[r2SCAN molecular dynamics] AlN (10-10) bearing one OH on every topmost Al atom and one H on every topmost N atom, recoil ejection of Al from the surface, 24.74 eV primary knock-on atom Al, 3.09 Å deeper than the outermost atom, 4 Al–N bonds to the slab, directed along the normal toward vacuum, 0.93 nm² cell, 0 K, one simulation: m(Al) within the atomic spheres at t = 4.11 fs = 0.00 μB, m(Al) within the atomic spheres at t = 8.5 fs = 0.00 μB, m(Al) within the atomic spheres at t = 12.38 fs = 0.00 μB, m(Al) within the atomic spheres at t = 17.34 fs = 0.00 μB, m(Al) within the atomic spheres at t = 22.76 fs = 0.11 μB, m(Al) within the atomic spheres at t = 27.68 fs = 0.17 μB